DFT results

## Pb3S2Se [P6_3/mmc]
PET-OMat-S (machine-learned potential) results
remark: without LO-TO splitting
top zone-centre optical mode: 203 cm-1

## CaBi2HfO6 [P-6m2]
SevenNet-l3i5 (machine-learned potential) results
remark: without LO-TO splitting
top zone-centre optical mode: 657 cm-1

## LaTaN2O [P21/c]
MACE-MPA-0 (machine-learned potential) results
remark: without LO-TO splitting
top zone-centre optical mode: 892 cm-1

## MnFeCo3Ni3 [C2/m]
SevenNet-0 (machine-learned potential) results
remark: without LO-TO splitting
top zone-centre optical mode: 263 cm-1

## Pt4Zr4CN [C2/m]
GGA-PBEsol results
remark: without LO-TO splitting
top zone-centre optical mode: 635 cm-1

## CaAuF5 [P-1]
PBE0+SOC results
remark: without LO-TO splitting
top zone-centre optical mode: 624 cm-1

## ZrVS2Se2 [P-6m2]
rVV10 results
remark: without LO-TO splitting
top zone-centre optical mode: 340 cm-1

## KGdRu2O6 [P4/mmm]
SevenNet-l3i5 (machine-learned potential) results
remark: without LO-TO splitting
top zone-centre optical mode: 620 cm-1

## Ga5C3N [P6_3mc]
GGA-PBEsol results
remark: without LO-TO splitting
top zone-centre optical mode: 693 cm-1

## Cd3Be3SSe5 [Cm]
MACE-MPA-0 (machine-learned potential) results
remark: without LO-TO splitting
top zone-centre optical mode: 519 cm-1

## TeAsI [P3m1]
rev-vdW-DF2 results
remark: without LO-TO splitting
top zone-centre optical mode: 210 cm-1

## WRu2Zn [P4/mmm]
PET-OMat-S (machine-learned potential) results
remark: without LO-TO splitting
top zone-centre optical mode: 209 cm-1

## WPd9Au2 [I4/mmm]
MACE-MPA-0 (machine-learned potential) results
remark: without LO-TO splitting
top zone-centre optical mode: 223 cm-1

## RhPdIn2 [Fm-3m]
HSE results
remark: without LO-TO splitting
top zone-centre optical mode: 155 cm-1

## ordered SnS0.4Se0.4Te0.2 [R3m]
PET-OMat-S (machine-learned potential) results
remark: without LO-TO splitting
top zone-centre optical mode: 210 cm-1

## Au7Cu2In2 [Immm]
MACE-MPA-0 (machine-learned potential) results
remark: without LO-TO splitting
top zone-centre optical mode: 147 cm-1